Simulation summary

With DFT-r2SCAN, we obtain for a free-standing 2.95 nm thick (110) film of RuAl in Pm-3m (14 atomic layers, with 7.9 F atoms/nm² adsorbed in an ordered layer on the top face, 300 K, current along [001]) (remark: not checked against measurements; magnetic here, unlike the bulk, perhaps spuriously; functionals differ widely on its moments) a ballistic conductance per width of 43.8 G₀/nm, a ballistic conductance per cross-sectional area of 1.15 ×10¹⁵ S/m², a ratio to the bulk's ballistic conductance per area of 0.907, a ratio to the bulk's conductivity (at the same constant relaxation time) of 0.767, a share of the ballistic conductance in the majority spin channel of 50 % and a ratio to the clean film's ballistic conductance (along the same crystal direction) of 0.974.
Calculations on a free-standing 1.87 nm thick (111) film of CoAl in Pm-3m (23 atomic layers, both faces Al-terminated, 300 K, current along [10-1]) with r2SCAN on rescaled PBEsol geometries (remark: not checked against measurements) yield a ballistic conductance per width of 10.5 G₀/nm, a ballistic conductance per cross-sectional area of 0.432 ×10¹⁵ S/m², a ratio to the bulk's ballistic conductance per area of 1.14 and a ratio to the bulk's conductivity (at the same constant relaxation time) of 0.814.
With DFT-r2SCAN, we obtain for a free-standing 0.77 nm thick (100) film of Ir in Fm-3m (4 atomic layers, with 6.7 F atoms/nm² adsorbed in an ordered layer on the top face, 300 K, current along [011]) (remark: not checked against measurements) a ballistic conductance per width of 14.2 G₀/nm, a ballistic conductance per cross-sectional area of 1.42 ×10¹⁵ S/m², a ratio to the bulk's ballistic conductance per area of 0.710, a ratio to the bulk's conductivity (at the same constant relaxation time) of 0.407 and a ratio to the clean film's ballistic conductance (along the same crystal direction) of 0.641.
Calculations on a freestanding 1.23 nm thick membrane with (111) surface orientation, made of CoSi2 in Fm-3m (12 atomic layers, both faces Si-terminated and cut 0.77 Å above the next Co layer, with 8.2 O atoms/nm² adsorbed in an ordered layer on the top face, 300 K, current along [1-21]) with RPBE on rescaled r2SCAN geometries (remark: not checked against measurements) yield a ballistic conductance per width (Fermi level shifted by -0.2 eV) of 9.98 G₀/nm, a ballistic conductance per width (Fermi level shifted by -0.1 eV) of 10.3 G₀/nm, a ballistic conductance per width (Fermi level shifted by +0.1 eV) of 10.1 G₀/nm and a ballistic conductance per width (Fermi level shifted by +0.2 eV) of 8.97 G₀/nm.
With DFT-r2SCAN, we obtain for a freestanding 2.9 nm thick membrane with (110) surface orientation, made of Mo in Im-3m (13 atomic layers, with 7.1 H atoms/nm² adsorbed in an ordered layer on the top face, 300 K, current along [001]) (remark: not checked against measurements) a ballistic conductance per width of 41.5 G₀/nm, a ballistic conductance per cross-sectional area of 1.11 ×10¹⁵ S/m², a ratio to the bulk's ballistic conductance per area of 0.900, a ratio to the bulk's conductivity (at the same constant relaxation time) of 0.748 and a ratio to the clean film's ballistic conductance (along the same crystal direction) of 0.870.
Calculations on a freestanding 1.82 nm thick membrane with (100) surface orientation, made of Ta in Im-3m (11 atomic layers, 300 K, current along [011]) with DFT-r2SCAN (remark: not checked against measurements) yield a ballistic conductance per width of 27.1 G₀/nm, a ballistic conductance per cross-sectional area of 1.15 ×10¹⁵ S/m², a ratio to the bulk's ballistic conductance per area of 0.678 and a ratio to the bulk's conductivity (at the same constant relaxation time) of 0.568.
Calculations on a free-standing 1.06 nm thick (110) film of IrAl in Pm-3m (5 atomic layers, with 7.9 Cl atoms/nm² adsorbed in an ordered layer on the top face, 300 K, current along [001]) with RPBE on rescaled r2SCAN geometries (remark: not checked against measurements; the adsorbed atoms are so close that they probably repel and overlap) yield a ballistic conductance per width of 9.14 G₀/nm, a ballistic conductance per cross-sectional area of 0.661 ×10¹⁵ S/m², a ratio to the bulk's ballistic conductance per area of 1.92, a ratio to the bulk's conductivity (at the same constant relaxation time) of 1.74 and a ratio to the clean film's ballistic conductance (along the same crystal direction) of 0.851.
Calculations on a freestanding 0.24 nm thick membrane with (111) surface orientation, made of Au in Fm-3m (1 atomic layer, 300 K, current along [10-1]) with RPBE on rescaled r2SCAN geometries (remark: not checked against measurements) yield a ballistic conductance per width (Fermi level shifted by -0.2 eV) of 2.96 G₀/nm, a ballistic conductance per width (Fermi level shifted by -0.1 eV) of 3.01 G₀/nm, a ballistic conductance per width (Fermi level shifted by +0.1 eV) of 3.08 G₀/nm and a ballistic conductance per width (Fermi level shifted by +0.2 eV) of 3.11 G₀/nm.
Calculations on a freestanding 0.95 nm thick membrane with (11-20) surface orientation, made of Ru in P6_3/mmc (7 atomic layers, 300 K, current along [0001]) with PBEsol on rescaled r2SCAN geometries (remark: not checked against measurements; functionals differ widely on its moments) yield a ballistic conductance per width (Fermi level shifted by -0.2 eV) of 16.6 G₀/nm, a ballistic conductance per width (Fermi level shifted by -0.1 eV) of 16.1 G₀/nm, a ballistic conductance per width (Fermi level shifted by +0.1 eV) of 13.8 G₀/nm and a ballistic conductance per width (Fermi level shifted by +0.2 eV) of 14.5 G₀/nm.
With PBEsol on rescaled r2SCAN geometries, we obtain for a freestanding 1.38 nm thick membrane with (111) surface orientation, made of Al in Fm-3m (6 atomic layers, 300 K, current along [1-21]) (remark: not checked against measurements) a ballistic conductance per width of 25.5 G₀/nm, a ballistic conductance per cross-sectional area of 1.42 ×10¹⁵ S/m², a ratio to the bulk's ballistic conductance per area of 0.946 and a ratio to the bulk's conductivity (at the same constant relaxation time) of 0.785.
With RPBE on rescaled r2SCAN geometries, we obtain for a freestanding 1.18 nm thick membrane with (111) surface orientation, made of Al3Sc in Pm-3m (5 atomic layers, 300 K, current along [1-21]) (remark: not checked against measurements) a ballistic conductance per width of 5.26 G₀/nm, a ballistic conductance per cross-sectional area of 0.341 ×10¹⁵ S/m², a ratio to the bulk's ballistic conductance per area of 0.614 and a ratio to the bulk's conductivity (at the same constant relaxation time) of 0.340.
With PBEsol + non-self-consistent spin-orbit coupling on rescaled r2SCAN geometries, we obtain for a freestanding 1.73 nm thick membrane with (0001) surface orientation, made of Os in P6_3/mmc (8 atomic layers, 300 K, current along [11-20]) (remark: not checked against measurements) a ballistic conductance per width (Fermi level shifted by -0.2 eV) of 26.0 G₀/nm, a ballistic conductance per width (Fermi level shifted by -0.1 eV) of 28.2 G₀/nm, a ballistic conductance per width (Fermi level shifted by +0.1 eV) of 29.5 G₀/nm and a ballistic conductance per width (Fermi level shifted by +0.2 eV) of 30.1 G₀/nm.